Computed values

## P for Si in plane 3 (site 1, with 1 Ge and 3 Si as neighbours) at a contact of amorphous Ti0.50(Si,Ge)0.50 on Si0.5Ge0.5, wide sample 10
r2SCAN meta-GGA results
extra volume due to the impurity atom: -0.811 Å³
residual energy E<sub>res</sub> after removing the dopant: 0.00080 eV
residual volume change after dopant removal (absolute value): 0.15 Å³